Simulation summary

triclinic EuMo6S8, (010) slab, terminated by Eu over S and, on the other side, terminated by S over MoS
functional: r2SCAN meta-GGA
average surface energy of the two slab faces: 0.67 J m-2
tensile surface stress averaged over both faces and all in-plane directions: -0.6 N/m

orthorhombic LaSi2P6 [Cmc2_1, orthorhombic], (110) slab, terminated by 2 P over LaSiP and, on the other side, terminated by P over 2 P
functional: r2SCAN meta-GGA
average surface energy of the two slab faces: 0.93 J m-2
tensile surface stress averaged over both faces and all in-plane directions: 0.8 N/m

ZrTaC2 [R-3m], (10-11) surface, ending in Zr over C and, on the other side, ending in C over Ta
functional: r2SCAN meta-GGA
average surface energy of the two slab faces: 3.26 J m-2
tensile surface stress averaged over both faces and all in-plane directions: 0.6 N/m

trigonal Y6ZnGe2S14 [P3, trigonal], (10-10) slab, terminated by S over S and Y
functional: r2SCAN meta-GGA
average surface energy of the two slab faces: 0.67 J m-2
occupied surface-state energy referenced to the valence band top: 0.43 eV
tensile surface stress averaged over both faces and all in-plane directions: 1.5 N/m

hexagonal Dy5Tl3 [P6_3/mcm, hexagonal], (0001) slab, terminated by Dy3Tl3 over 2 Dy and, on the other side, terminated by 2 Dy over Dy3Tl3
functional: r2SCAN meta-GGA
average surface energy of the two slab faces: 0.99 J m-2
tensile surface stress averaged over both faces and all in-plane directions: 0.4 N/m

tetragonal MoBe12 [I4/mmm, tetragonal], (100) slab, terminated by MoBe4 over Be and, on the other side, terminated by Be over Be and 4 Be
functional: r2SCAN meta-GGA
average surface energy of the two slab faces: 2.47 J m-2
tensile surface stress averaged over both faces and all in-plane directions: 1.4 N/m

La5Sb3Br [P63/mcm], (10-11) surface, ending in Br over La and, on the other side, ending in La over Sb
functional: r²SCAN+rVV10
average surface energy of the two slab faces: 0.99 J m-2
tensile surface stress averaged over both faces and all in-plane directions: 0.7 N/m

tetragonal Ta4FeP [P4/mcc, tetragonal], (110) slab, terminated by Ta over FeP and, on the other side, terminated by 2 Ta over Ta
functional: r2SCAN meta-GGA
average surface energy of the two slab faces: 2.87 J m-2
tensile surface stress averaged over both faces and all in-plane directions: -0.1 N/m

orthorhombic La2Mg4RhIr [Amm2, orthorhombic], (001) slab, terminated by La over 2 Mg
functional: r2SCAN meta-GGA
average surface energy of the two slab faces: 0.82 J m-2
tensile surface stress averaged over both faces and all in-plane directions: 1.5 N/m

cubic AlTi3N4 [Pm-3m, cubic], (210) slab, terminated by a half layer of Ti2N2 over AlTiN2
functional: r2SCAN meta-GGA
average surface energy of the two slab faces: 2.14 J m-2
tensile surface stress averaged over both faces and all in-plane directions: 2.2 N/m

Ca3Ir4Si4 [I-43m], (100) surface, ending in 2 Ir over 2 Si and, on the other side, ending in 3 Ca over 2 Ir
functional: r2SCAN meta-GGA
average surface energy of the two slab faces: 1.65 J m-2
tensile surface stress averaged over both faces and all in-plane directions: 0.5 N/m

hexagonal Zr2NiAs2 [P6_3/mmc, hexagonal], (0001) slab, terminated by a half layer of Zr over As and, on the other side, terminated by a half layer of Zr over NiAs
functional: r2SCAN meta-GGA
average surface energy of the two slab faces: 2.03 J m-2
tensile surface stress averaged over both faces and all in-plane directions: -1.8 N/m

monoclinic MnAl4 [Cm, monoclinic], (021) slab, terminated by 2 Al over MnAl2 and, on the other side, terminated by Al over Al and Al
functional: r2SCAN meta-GGA
average surface energy of the two slab faces: 1.26 J m-2
tensile surface stress averaged over both faces and all in-plane directions: 1.2 N/m

hexagonal DyCuPb [P6_3mc, hexagonal], (10-12) slab, terminated by Cu over Pb and, on the other side, terminated by Pb over Dy2Cu
functional: r2SCAN meta-GGA
average surface energy of the two slab faces: 1.13 J m-2
tensile surface stress averaged over both faces and all in-plane directions: 1.1 N/m

hexagonal Y6FeSb2 [P-62m, hexagonal], (0001) slab, terminated by Y3Sb2 over Y3Fe and, on the other side, terminated by Y3Fe over Y3Sb2
functional: r²SCAN+rVV10
average surface energy of the two slab faces: 1.27 J m-2
tensile surface stress averaged over both faces and all in-plane directions: 1.1 N/m

tetragonal AgCuHgSnS4 [I-4, tetragonal], (103) slab, terminated by a half layer of Ag over S
functional: r2SCAN meta-GGA
average surface energy of the two slab faces: 0.46 J m-2
tensile surface stress averaged over both faces and all in-plane directions: 0.3 N/m